the Σ75 (7-51)[11-2] symmetric tilt grain boundary in fcc Al was studied in RPBE (remark: the same calculation in r2SCAN missed its lab check), where its E_GB equals 0.412 J/m². Within RPBE, the asymmetric 48.6° grain boundary (2 -5 0)/(-14 -1 8) (Σ87) in fcc Cu (remark: not checked against measurements) is found to have an E_GB of 0.85 J/m². the Σ11 (77-1)/(-5-57)[1-10] asymmetric tilt grain boundary in diamond-cubic C was studied in r2SCAN (remark: not checked against measurements; a lower structure may exist), where its E_GB equals 3.409 J/m² and its grain-boundary free volume per unit area equals 0.12 angstrom. the Σ27 (552)[1-10] symmetric tilt grain boundary in bcc Nb was studied in PBEsol (remark: the same calculation in r2SCAN missed its lab check), where its E_GB equals 1.312 J/m².